Hf incorporated on the Ga sublattice (HfGa) in zinc-blende gallium monoarsenide (charge 0, spin 1/2, about D2 symmetry, nucleus: As with 4 Ga at 2.45 to 2.46 Å, 6.2 Å from the atom with the most spin, mean of 4 alike) was studied in HSE06 (remark: the isotropic part lacks core polarization; in a test radical the isotropic part was over 25% off the all-electron value), where its smallest-magnitude principal value of the ⁷⁵As hyperfine tensor equals 6.60 MHz, its arsenic-75 hyperfine tensor eigenvalue with the middle absolute value equals 6.79 MHz and its arsenic-75 hyperfine tensor eigenvalue with the largest absolute value equals 8.28 MHz.